DFT results

formula, space group, theory, mean interatomic distance between tantalum and its 8 nearest neighbouring atoms [angstrom], mean interatomic distance between niobium and its 8 nearest neighbouring atoms [angstrom]
TaNb₄W, C2/m, r²SCAN, 2.844, 2.845